1. delafossite AgScO2: r²SCAN+rVV10 ρ_calc 5.63 g/cc, signed distance to the hull of all other phases (positive above) -24 meV/atom, cohesive energy of the solid 5.80 eV atom⁻¹